DFT results

MnCo5Ga4 (space group #123) by r2SCAN + SOC → magnetic anisotropy constant -0.14 MJ/m³, magnetic anisotropy energy -0.017 meV per magnetic atom
ZrCo8Zn3 (space group P3m1) by r2SCAN + SOC → magnetic anisotropy constant 1.26 MJ/m³, magnetic anisotropy energy 0.15 meV per magnetic atom, magnetic anisotropy field 3.3 T, magnetic hardness parameter 1.31, bound on the energy product 183 kJ/m³
TiMnRh6 (space group #123) by r2SCAN + SOC → magnetic anisotropy constant -0.81 MJ/m³, magnetic anisotropy energy -0.56 meV per magnetic atom
MnAu8 (space group #139) by r2SCAN + SOC → magnetic anisotropy constant 0.31 MJ/m³, magnetic anisotropy energy 0.30 meV per magnetic atom
CdMn2TiO6 (space group R3) by r2SCAN + SOC → magnetic anisotropy constant 0.015 MJ/m³, magnetic anisotropy energy 0.0053 meV per magnetic atom
AlVF6 (space group R-3) by r2SCAN + SOC → magnetic anisotropy constant -0.26 MJ/m³, magnetic anisotropy energy -0.15 meV per magnetic atom
CrZrTe4 (space group #10) by r2SCAN + SOC → magnetic anisotropy constant 0.083 MJ/m³, magnetic anisotropy energy 0.089 meV per magnetic atom
Mo2NiPt8 (space group #12) by r2SCAN + SOC → magnetic anisotropy constant 0.079 MJ/m³, magnetic anisotropy energy 0.081 meV per magnetic atom
CrNiRhPt (space group Pmmm) by r2SCAN + SOC → magnetic anisotropy constant 2.88 MJ/m³, magnetic anisotropy energy 0.48 meV per magnetic atom, magnetic anisotropy field 23 T, magnetic hardness parameter 5.98, bound on the energy product 20 kJ/m³
Hf4VN4 (space group I4/m) by r2SCAN + SOC → magnetic anisotropy constant 0.81 MJ/m³, magnetic anisotropy energy 0.56 meV per magnetic atom
V2NiGa (space group #123) by r2SCAN + SOC → magnetic anisotropy constant 0.17 MJ/m³, magnetic anisotropy energy 0.027 meV per magnetic atom
NbCoRhPd (space group #47) by r2SCAN + SOC → magnetic anisotropy constant 0.49 MJ/m³, magnetic anisotropy energy 0.17 meV per magnetic atom
Y2MgCo2 (space group #65) by r2SCAN + SOC → magnetic anisotropy constant 0.12 MJ/m³, magnetic anisotropy energy 0.040 meV per magnetic atom
FeCoP (space group P-62m) by r2SCAN + SOC → magnetic anisotropy constant -0.93 MJ/m³, magnetic anisotropy energy -0.094 meV per magnetic atom
VFe8 (space group #139) by r2SCAN + SOC → magnetic anisotropy constant -0.052 MJ/m³, magnetic anisotropy energy -0.0039 meV per magnetic atom
Hf5Mn4Ga (space group #123) by r2SCAN + SOC → magnetic anisotropy constant 1.41 MJ/m³, magnetic anisotropy energy 0.74 meV per magnetic atom
HfTaMnFe (space group #99) by r2SCAN + SOC → magnetic anisotropy constant -2.13 MJ/m³, magnetic anisotropy energy -0.79 meV per magnetic atom
MnRhPtGa (space group #47) by r2SCAN + SOC → magnetic anisotropy constant 0.0080 MJ/m³, magnetic anisotropy energy 0.0029 meV per magnetic atom
VAs (space group Cmcm) by r2SCAN + SOC → magnetic anisotropy constant 0.025 MJ/m³, magnetic anisotropy energy 0.0046 meV per magnetic atom
Fe2Ni5Al (space group #139) by r2SCAN + SOC → magnetic anisotropy constant -0.28 MJ/m³, magnetic anisotropy energy -0.026 meV per magnetic atom
FeZn2 (space group #63) by r2SCAN + SOC → magnetic anisotropy constant 0.021 MJ/m³, magnetic anisotropy energy 0.0051 meV per magnetic atom
Rh2O3(II)-type Fe2O3 (space group Pbcn) by r2SCAN + SOC → magnetic anisotropy constant 0.11 MJ/m³, magnetic anisotropy energy 0.017 meV per magnetic atom; vs observed: Fe2O3 (γ, disordered spinel, Fd-3m): magnetic anisotropy constant -0.0046 MJ/m³ (298 K)
Ni2RhCu2 (space group #12) by r2SCAN + SOC → magnetic anisotropy constant 0.94 MJ/m³, magnetic anisotropy energy 0.11 meV per magnetic atom, magnetic anisotropy field 5.8 T, magnetic hardness parameter 2.68, bound on the energy product 33 kJ/m³
orthorhombic MnNiGe by r2SCAN + SOC → magnetic anisotropy constant 0.0031 MJ/m³, magnetic anisotropy energy 0.0008 meV per magnetic atom